Calculated properties

According to r²SCAN+SOC, a Sc3Pt2In(101) slab (P4/mmm, tetragonal) (9.4 Å film) has a density of states within about 0.2 eV of the Fermi energy of 0.632 states/eV per atom. According to LDA, MoAl (Fd-3m, cubic) has a density of states within about 0.2 eV of the Fermi energy of 0.277 states/eV per atom. At the LDA level, the (100) surface of Pd8AgTe2 (C2/m) (13.8 Å film) shows a density of states within about 0.2 eV of the Fermi energy of 0.555 states/eV per atom. At the LDA level, Pd3Au4Cu (C2/m, monoclinic) shows a density of states within about 0.2 eV of the Fermi energy of 0.400 states/eV per atom. According to r2SCAN, a NiAl2(100) slab (C2/m, monoclinic) (12.8 Å film) (remark: doubtful) has a density of states within about 0.2 eV of the Fermi energy of 0.504 states/eV per atom. At the LDA level, CaPtGeSi2 (I4mm) shows a density of states within about 0.2 eV of the Fermi energy of 0.273 states/eV per atom. At the optB86b-vdW level, an isolated sheet of BiTeSe4 (P2/m, monoclinic) (1 layer) shows a density of states within about 0.2 eV of the Fermi energy of 0.561 states/eV per atom. At the r2SCAN level, a Cu8Al3(100) slab (C2/m, monoclinic) (11.9 Å film) shows a density of states within about 0.2 eV of the Fermi energy of 0.359 states/eV per atom. At the MVS level, the (100) surface of BaYBi (I4/mmm) (9.8 Å film) shows a density of states within about 0.2 eV of the Fermi energy of 1.043 states/eV per atom. According to MS0, a (100) film of Ti2Pt (about 8 Å thick) has a density of states within about 0.2 eV of the Fermi energy of 0.999 states/eV per atom. According to LDA, TaCu2Al (P4/mmm) has a density of states within about 0.2 eV of the Fermi energy of 0.497 states/eV per atom and a mean Fermi velocity ⟨vF⟩ of 5.798 10⁵ m/s. According to TM, a MgLaAgSi2(100) slab (I-4m2, tetragonal) (8.5 Å film) has a density of states within about 0.2 eV of the Fermi energy of 0.598 states/eV per atom. At the HSE06 level, a Pd2AuCu3(110) slab (P4/mmm, tetragonal) (8.6 Å film) shows a density of states within about 0.2 eV of the Fermi energy of 0.164 states/eV per atom. At the HSEsol level, the (110) surface of TiVAl2 (P4/mmm) (7.7 Å film) shows a density of states within about 0.2 eV of the Fermi energy of 0.457 states/eV per atom. According to HSE06, a BaZn2AsSb(100) slab (P4/nmm, tetragonal) (4.8 Å film) has a density of states within about 0.2 eV of the Fermi energy of 0.256 states/eV per atom. At the PBEsol level, an alpha-Cu3V2O8(001) slab (6.1 Å film) shows a density of states within about 0.2 eV of the Fermi energy of 0.462 states/eV per atom, an electron spin polarization in an energy window around EF of -80.60 % and a maximum local spin moment of 0.375 Bohr magnetons.